DFT results

With DFT (r2SCAN), we obtain for TaNiAl in Imma a (ρλ)_max (worst transport axis) of 18.5 ×10⁻¹⁶ Ω m² and a current spin polarisation P of 3 %.